Computed values

| formula | symmetry | system | functional | average volume per atom [Å^3/atom] |
|---|---|---|---|---|
| Rb2KAt3 | P-3m1 | - | r2SCAN+SOC | 52.6 |
| ordered Sr0.5Ca0.5BiO3 | R3 | - | HSE06 | 15.2 |
| HfTiAg2 | P4mm | - | PET-MAD-S 1.6 (machine-learned potential) | 18.2 |
| V3Pt5 | Amm2 | - | PET-OMat-S (machine-learned potential) | 14.6 |
| Li3UO4 | I4/mmm | +3% uniaxial strain along [100] | r2SCAN | 10.6 |
| ordered Si0.125Ge0.875 | P-4m2 | at 4 GPa | LDA | 20.8 |
| La2Sc3P4As | Imm2 | +0.8% biaxial strain in the (010) plane | CHGNet 0.3.0 (machine-learned potential) | 23.2 |
| In3AlNP3 | Cm | - | PBEsol | 21.0 |
| VNbWP3 | R3 | - | r2SCAN | 14.6 |
| Ti3Nb3Pt2 | Pmm2 | - | HSE06 | 16.4 |
| Ti2W2N3 | I4/mmm | - | r2SCAN+SOC | 10.7 |
| SiTe | Cmc21 | -3% biaxial strain in the (010) plane | rVV10 | 28.5 |